Simulation summary

| compound | symmetry | system | theory | remark | E_f [eV] |
|---|---|---|---|---|---|
| Hf-Rh-Zn compound HfRh₂Zn | Fm3̄m | Rh_Hf⁰ defect, pure-element reservoirs, 32-atom supercell | HSE06 | doubtful: it includes the strain energy of another functional's geometry | 3.5 |
| filled skutterudite Fe₄EuSb₁₂ | - | Feᵢ⁰ defect, pure-element reservoirs, 34-atom supercell | PBEsol | not the ground state | 0.5 |
| Nb-Ru-Rh-Pt compound NbRuRhPt | Pmmm | V_Ru⁰ defect, pure-element reservoirs, 32-atom supercell | LDA | doubtful: it includes the strain energy of another functional's geometry | 2.3 |
| palladium ditelluride | Pnma | Cᵢ⁰ defect, Te-rich environment, 24 atoms per supercell | r2SCAN | - | 3.7 |
| BPSe₄ | I4̄ | Se_B⁰ defect, pure-element reservoirs, 30-atom supercell | r2SCAN | - | 2.9 |
| Mg2FePd9 | P4/mmm | neutral Fe-on-Pd antisite (site 1 of 4), 48-atom cell, from the pure elements | MACE-MPA-0 (machine-learned potential) | - | -0.1 |
| Sr3InO | Pmma | neutral O vacancy, 30-atom cell, from the pure elements | r2SCAN+D3(BJ) | doubtful: it includes the strain energy of another functional's geometry | 5.7 |
| Mg-Pt-Pd compound Mg₂PtPd | Cmmm | V_Mg⁰ defect, pure-element reservoirs, 32-atom supercell | PBEsol | - | 2.6 |
| ordered HfGa₀.₅Al₁.₅ | R3̄m | Hf_Ga⁰ defect, pure-element reservoirs, 24-atom supercell | rev-vdW-DF2 | doubtful: it includes the strain energy of another functional's geometry | 1.8 |
| Ti-Ru-Zn compound Ti₅Ru₄Zn | P4/mmm | V_Ti⁰ defect (site 1 of 3), pure-element reservoirs, 40-atom supercell | r2SCAN | doubtful | 4.3 |
| NbOCl₂Br | C2 | V_Nb⁰ defect, pure-element reservoirs, 30-atom supercell | MACE-MPA-0 (machine-learned potential) | doubtful: it includes the strain energy of another functional's geometry | 9.5 |
| cobalt silicide Co₃Si | Fm3̄m | Si_Co⁰ defect (next to 4 Co and 4 Si), Co-rich environment, 32 atoms per supercell | r2SCAN-L | doubtful: it includes the strain energy of another functional's geometry | 2.7 |
| Pt-Ga-Sn compound Pt₁₂GaSn₃ | P4/mmm | V_Pt⁰ defect (site 5 of 5), pure-element reservoirs, 32-atom supercell | PET-OMat-S (machine-learned potential) | - | 0.6 |
| strontium manganese nitride Sr₃MnN₃ | Cmcm | V_Sr⁰ defect (site 2 of 2), pure-element reservoirs, 28-atom supercell | PBEsol | - | 1.9 |
| Cd4Zn2Se5Te | Cm | neutral Zn vacancy (next to 2 Se and 2 Te), 36-atom cell, from the pure elements | r2SCAN+D4 | doubtful: it includes the strain energy of another functional's geometry | 3.3 |
| zirconium molybdenum nitride ZrMoN₂ | R3̄ | Mo_Zr⁰ defect (site 2 of 2), pure-element reservoirs, 48-atom supercell | HSE06 | doubtful: it includes the strain energy of another functional's geometry | 2.2 |